First-principles data

A surface Hf atom (bonded to 4 O, and to 2 Cl of the adsorbate; 0.8 Å below the adsorbate-free surface's top heavy atom) beside intact adsorbed HfCl4 on clean m-HfO2(001) (coverage 0.95 per nm²) was studied in r2SCAN ΔSCF on r2SCAN+rVV10 geometries (remark: its lab check passed, but had no case like this; the surface is metastable, as it has a lower form; partly dissociated, with a bond stretched by over 18%; a bond of the surface opens; less sure for a transition metal in a compound), where its ΔEB(Hf 4f7/2) relative to the substrate line equals 0.29 eV, its ΔBE_initial(Hf 4f7/2) vs. substrate peak equals 0.20 eV and its final-state term of ΔEB(Hf 4f7/2) relative to the substrate peak equals 0.09 eV.